First-principles data

compound, space group, theory, isotropic shear modulus μ (Hill approximation) [GPa], Young's modulus (Voigt–Reuss–Hill average) [GPa]
ordered CoNiGe0.5Si1.5, "Pm, No. 6", MACE-MPA-0 (machine-learned potential), 75.74, 197.0